When Hg₁₂Cd₁₁CrO₂₄ (C2/m) is calculated with r2SCANh (remark: the magnetic order is undecided), the maximum atomic magnetic moment μ_max is 2.48 Bohr magnetons and the saturation magnetisation μ_0M_s is 0.04 T. We ran DFT-r2SCAN on Mn4Co5Ga (P4/mmm) and found that its maximum atomic magnetic moment μ_max is 3.15 Bohr magnetons, its saturation magnetisation μ_0M_s is 0.00 T, its magnitude of the spin polarisation of the Fermi-level density of states is 0.00 % and its energy of the lowest non-ferromagnetic order relative to the ferromagnetic state is -6 meV per magnetic atom. We ran r2SCAN+rVV10 on VMo₃Sb₄O₄F₃₆ (P1) (remark: the magnetic order is undecided) and found that its maximum atomic magnetic moment μ_max is 0.76 Bohr magnetons, its saturation magnetisation μ_0M_s is 0.02 T and its energy of the lowest non-ferromagnetic order relative to the ferromagnetic state is 0.0 meV per magnetic atom. When Gd₃NSe₃ (Pnma) is calculated with DFT-r2SCAN (remark: the magnetic order is undecided), the maximum atomic magnetic moment μ_max is 6.89 Bohr magnetons, the saturation magnetisation μ_0M_s is 0.49 T and the energy of the lowest non-ferromagnetic order relative to the ferromagnetic state is -3 meV per magnetic atom. We ran DFT-r2SCAN on Sc₁₇TiIr₆O₃₆ (P1) (remark: the magnetic order is undecided) and found that its maximum atomic magnetic moment μ_max is 0.63 Bohr magnetons, its saturation magnetisation μ_0M_s is 0.02 T and its energy of the lowest non-ferromagnetic order relative to the ferromagnetic state is 0.0 meV per magnetic atom. When NiGe2Te2O12 (P-1) is calculated with r2SCAN+U (remark: the magnetic order is undecided), the maximum atomic magnetic moment μ_max is 1.21 Bohr magnetons, the saturation magnetisation μ_0M_s is 0.00 T and the energy of the lowest non-ferromagnetic order relative to the ferromagnetic state is 0.5 meV per magnetic atom. We ran DFT-r2SCAN on Er2CoGa3 (P63/mmc) (remark: 4f moments left out) and found that its maximum atomic magnetic moment μ_max is 1.25 Bohr magnetons, its saturation magnetisation μ_0M_s is 0.00 T, its magnitude of the spin polarisation of the Fermi-level density of states is 0.00 % and its energy of the lowest non-ferromagnetic order relative to the ferromagnetic state is -4 meV per magnetic atom. We ran r2SCAN+U+rVV10 on Mg2MnWO6 (R3) and found that its maximum atomic magnetic moment μ_max is 4.08 Bohr magnetons, its saturation magnetisation μ_0M_s is 0.00 T and its energy of the lowest non-ferromagnetic order relative to the ferromagnetic state is -3 meV per magnetic atom. When Na₈Tl₇Ni₈SbF₄₈ (P3) is calculated with DFT-HSE06 (remark: the magnetic order is undecided), the maximum atomic magnetic moment μ_max is 1.76 Bohr magnetons, the saturation magnetisation μ_0M_s is 0.00 T and the energy of the lowest non-ferromagnetic order relative to the ferromagnetic state is 0.0 meV per magnetic atom. We ran r2SCAN+U on Co₃In₂O₈ (C2/m) and found that its maximum atomic magnetic moment μ_max is 0.99 Bohr magnetons, its saturation magnetisation μ_0M_s is 0.00 T and its energy of the lowest non-ferromagnetic order relative to the ferromagnetic state is -1 meV per magnetic atom. We ran DFT-r2SCAN on Ag2Cu2O3 (I41/amd) and found that its maximum atomic magnetic moment μ_max is 0.58 Bohr magnetons, its saturation magnetisation μ_0M_s is 0.00 T and its energy of the lowest non-ferromagnetic order relative to the ferromagnetic state is -44 meV per magnetic atom. We ran DFT-r2SCAN on Fe₅Si (P3̄m1) and found that its maximum atomic magnetic moment μ_max is 2.73 Bohr magnetons, its saturation magnetisation μ_0M_s is 2.12 T, its magnitude of the spin polarisation of the Fermi-level density of states is 48 % and its energy of the lowest non-ferromagnetic order relative to the ferromagnetic state is 52 meV per magnetic atom. We ran DFT-r2SCAN on Ba₁₆WGe₁₆Si₁₅ (R3) and found that its maximum atomic magnetic moment μ_max is 1.00 Bohr magnetons, its saturation magnetisation μ_0M_s is 0.00 T and its energy of the lowest non-ferromagnetic order relative to the ferromagnetic state is -7 meV per magnetic atom. We ran r2SCAN+rVV10 on La₄Si₂I (R3̄m) and found that its maximum atomic magnetic moment μ_max is 0.24 Bohr magnetons and its magnitude of the spin polarisation of the Fermi-level density of states is 0.00 %. We ran DFT-r2SCAN on Ba3InN (C2/m) and found that its maximum atomic magnetic moment μ_max is 0.55 Bohr magnetons, its saturation magnetisation μ_0M_s is 0.00 T, its magnitude of the spin polarisation of the Fermi-level density of states is 0.00 % and its energy of the lowest non-ferromagnetic order relative to the ferromagnetic state is -50 meV per magnetic atom. When SrFeSbO₅ (C2/c) is calculated with DFT-r2SCAN, the maximum atomic magnetic moment μ_max is 3.68 Bohr magnetons, the saturation magnetisation μ_0M_s is 0.00 T and the energy of the lowest non-ferromagnetic order relative to the ferromagnetic state is -28 meV per magnetic atom.